{"compound": "Zn atom inserted into amorphous Zn2SiO4", "system": "E_F halfway between the valence and conduction band edges", "method": "DD-PBE0 on r2SCAN geometries", "remark": "not checked against measurements; a learned potential made the glass", "thermodynamically stable charge state [e]": 2}
{"compound": "clean (110) surface of rutile-phase SnO2 following HF adsorption to a coverage of 1.6 molecules/nm²", "system": "periodic surface cell, 1.29 nm² in area", "method": "r2SCAN+rVV10", "remark": "from a provisional projection; sensitive to the slab's thickness", "mean ICOHP in the starting surface of the tin–oxygen back bonds that remain intact, surface Sn subsequently bonded to 1 added F [eV]": -5.00, "bond-averaged ICOHP for intact back bonds from surface Sn with 1 added F to neighboring O, after modification [eV]": -4.50}
{"compound": "antimony tritelluride (Sb2Te3)", "system": "Te primary knock-on atom (PKA), quintuple-layer tetradymite, 6 bonded Sb, 140 atoms at 0 K with the r2SCAN+rVV10 lattice, PKA direction roughly 3° from [10-10], 36° from pointing at a bonded neighbour, its line passing 1.9 Å from the Sb atom 2.6 Å ahead", "method": "r2SCAN molecular dynamics", "remark": "not checked against measurements; an atom ends near the limit at which its site counts as vacant", "displacement threshold T_d for generating any Frenkel pair [eV]": 10.4}
{"compound": "gas-phase dissociation BMe2(tBu) → BMe2 + tBu", "method": "r2SCAN-D4//ωB97X-D3(BJ)", "remark": "not checked against measurements", "dissociation energy at 0 K [eV]": 3.53}
{"compound": "barium titanium oxide (BaTiO3)", "space_group": "No. 99", "system": "cleavage fracture on (001) planes, tetragonal perovskite, separation between atomic layers 1.97 Å apart, one side ending in O, the other in Ba", "method": "r²SCAN", "remark": "in r2SCAN the structure is unstable, or nearly so, even before it's strained; may depend on the slab's thickness", "largest site magnetic moment with the two halves moved rigidly far apart [Bohr magnetons]": 0.18}
{"compound": "F_O defect in melt-quenched amorphous InGaZnO4 (quench rate: 3 K/ps)", "system": "at an O site with original In–O bond lengths of 2.06, 2.09 and 2.10 Å", "method": "HSE06", "remark": "a learned potential made the glass; not checked against measurements; one site in one model", "Fermi level, counted upwards from the conduction band minimum, at which the ion takes two electrons and parts into a neutral O vacancy and a distant ion (charge +1) [eV]": 0.44}
{"compound": "aqueous conversion of [Sc(H3SiO4)2(H2O)4]⁺ (octahedral, singlet, ligand bound by 2 O, protonated at O ×6) to [Sc(H3SiO4)2(H2O)5]⁺ (pentagonal bipyramidal, singlet, ligand bound by 2 O, protonated at O ×6)", "system": "balanced by liquid water; ligand, in any protonation state: silicate", "method": "LC-ωPBE-D3(BJ)/SMD//B3LYP-D4 with no outer waters", "remark": "not checked against measurements", "standard free energy change ΔG° at 25 °C [kJ mol⁻¹]": 24.3}
{"compound": "reaction SiHCl3* → SiHCl2* + Cl* on Si-terminated MnP-type RhSi(011) (axes b < a < c) precovered with 10.1 F per nm²", "system": "slab area 1.58 × 10⁻¹⁴ cm² per cell", "method": "harmonic transition-state theory on optB88-vdW//rev-vdW-DF2", "remark": "the same calculation in rev-vdW-DF2 missed its lab check on clean surfaces' barriers; the surface itself rearranges; the layer rearranges into a lower form than its reference; the layer has a lower arrangement that the search missed; counts from the reactant's rearranged layer; the top may be too high, as its layer is in a higher form than the reactant's; may include a further rebuilding of the surface", "log₁₀ of the forward rate constant k_f (s⁻¹) at 200 °C": -9.3, "log₁₀ of the forward rate constant k_f (s⁻¹) at 300 °C": -5.6, "log₁₀ of the forward rate constant k_f (s⁻¹) at 400 °C": -3.0}